DFT results

Calculations on CrMn2Se3 (C2/m) with WC (remark: doubtful: it includes the strain energy of another functional's geometry) yield a formation energy per atom of -0.36 eV atom⁻¹.
With PET-OMAD-S (machine-learned potential), we obtain for Hg1 K4 P2 (R-3m) a formation energy per atom of -0.38 eV atom⁻¹.
Calculations on La3FeAl2O9 (P4/mmm) with SCAN (remark: doubtful: it includes the strain energy of another functional's geometry) yield a formation energy per atom of -3.38 eV atom⁻¹.
Calculations on Au1 Bi4 Gd2 (P-4m2) with SevenNet-0 (machine-learned potential) yield a formation energy per atom of -0.61 eV atom⁻¹.